Compound; Symmetry; Case; Method; Remark; Result
tetragonal Hf8B5C3; #139; -; r2SCAN; -; electronic density of states near the Fermi level (within about 0.4 eV) 0.388 states/eV per atom
orthorhombic AgTlS; #62; (010) slab, slab thickness = 4.3 Å; MS0; -; EA 2.48 eV
tetragonal EuGa2Al2; #139; neutral Ga-on-Al antisite (GaAl), 25-atom cell, chemical potentials of the pure elements; HSE06; doubtful: it includes the strain energy of another functional's geometry; E_form 0.00 eV
tetragonal MnCo5; #123; (110) slab, slab thickness = 6.9 Å; HSE06; doubtful; electronic density of states near the Fermi level (within about 0.2 eV) 0.198 states/eV per atom